Calculated properties

Q: What does DFT-HSE06 give for La8OsV7O32 in P1?
A: The formation energy is -2.98 eV atom⁻¹.